Q: What does r2SCAN give for Rh3GaB in P63/mmc?
A: The B 2p orbital occupancy per atom is 2.2 and the boron 2p band centre (filled states only, Fermi level at zero) is -5.54 eV.